Calculated properties

Calculations on LuNiSn intermetallic (space group Pnma) with r2SCAN yield a reflectance at 450 nm of 43 %, a reflectance at 550 nm of 45 %, a reflectance at 633 nm of 51 % and a reflectance at 650 nm of 52 %.